First-principles data

We ran r2SCAN+rVV10 on monolayer GeSe (SnS type) (at -2% strain along the armchair axis with the other axis held, uniform polarization reversal at fixed lattice, at the transition state) (remark: not checked against measurements) and found that its shortest Ge-Se distance (Ge with 5 neighbors) is 2.48 Å and its longest Ge-Se distance (Ge with 5 neighbors) is 3.31 Å.